Formula & Symmetry & Theory & Result \\
\hline
RbLiUBr$_{5}$ & C2/c & r2SCAN+U & spin splitting between the valence band edges 2.39 eV; energy separation between the spin-up and spin-down conduction band minima 0.52 eV \\
SrMgIn$_{2}$ & P4/mmm & r²SCAN & interband contribution to ε$_{2}$ at 3 eV 11; interband contribution to ε$_{2}$ at 5 eV 3.1 \\
TaNbMo$_{2}$B$_{4}$ & Amm2 & r²SCAN & abs. cross section per particle volume (small sphere in water, 400–700 nm) 14 μm²/μm³; abs. cross section per particle volume (small sphere in water, 700–1350 nm) 5.0 μm²/μm³ \\
SrAg$_{2}$TeSe$_{4}$ & Imma & r2SCAN+rVV10 & average Bader volume of Ag 19.9 Å^3; average Bader volume of Sr 18.3 Å^3; average Bader volume of Te 24.8 Å^3; average Bader volume of Se 28.5 Å^3 \\
Sc$_{6}$CrRh$_{5}$ & Immm & r²SCAN & EFG V$_{zz}$ (Cr) 0.44 ×10²¹ V/m²; η$_{Q}$(Cr) 0.80; magnitude of C$_{Q}$(Cr) 1.59 MHz; highest pure quadrupole resonance frequency of chromium 0.875 MHz \\
Ba$_{2}$CoTeO$_{6}$ & C2/m & r2SCAN+U & splitting between the top valence band and the next same-spin band 0.00 eV \\
ScMg2SnC & P4/mmm & r²SCAN & plasma frequency ω$_{p}$ 4.56 eV; root-mean-square Fermi velocity 5.58 ×10⁵ m/s; interconnect figure of merit ρλ 13.9 ×10⁻¹⁶ Ω m²; min. plasma freq. 3.95 eV; maximum plasma frequency 5.57 eV; product of resistivity and electron mean free path along the most favourable axis 9.63 ×10⁻¹⁶ Ω m² \\
BaCa$_{3}$Pt & I4mm & r2SCAN+rVV10 & average Ba Bader charge 0.80 e; average Ca Bader charge 0.77 e; average Pt Bader charge -3.11 e \\
carbon dioxide & R-3c & HSE & theoretical bandgap 8.5 eV \\
ZnCo2S4 & Fd-3m & r2SCAN + SOC & valence-band spin splitting 0.00 meV; valence-band spin-splitting strength α$_{v}$ 0.00 eV Å; conduction band spin-splitting energy 0.00 meV; coefficient α of the linear-in-k spin splitting in the conduction band 0.00 eV Å \\
Ra$_{2}$CuSi$_{2}$O$_{7}$ & P-42$_{1}$m & r2SCAN+U & antiferromagnetic transition temperature 8.8 K; mean-field ordering temperature 17 K; Weiss temperature θ$_{W}$ -17 K; energy width of the spin-wave spectrum 8.6 meV; maximum spin-wave velocity 5.5 km s⁻¹; magnon velocity (minimum) 0.77 km s⁻¹ \\
PbAt$_{2}$ & R-3m & r2SCAN+rVV10 & ΔE$_{hull}$ 0.0 meV atom⁻¹; D$_{calc}$ 7.76 g/cm3; ΔE$_{f}$ with SOC -0.422 eV atom⁻¹ \\
Ce2CuBr8 & P1 & r2SCAN+rVV10 & volume magnetization μ$_{0M}$ 0.032 T; electron spin polarisation at ε$_{F}$ -33 % \\
calcium peroxide & C2/c & r²SCAN & magnitude of C$_{Q}$(O) 18.5 MHz; highest pure quadrupole resonance frequency of oxygen 5.53 MHz \\
TiNi$_{12}$Ga$_{3}$ & P4/mmm & r²SCAN & volume magnetization μ$_{0M}$ 0.17 T; electron spin polarisation at ε$_{F}$ -69 % \\
Zr$_{3}$Mn$_{2}$Ag & P4/mmm & r²SCAN & average Bader volume of Zr 17.6 Å^3; average Bader volume of Mn 19.9 Å^3; average Bader volume of Ag 23.4 Å^3 \\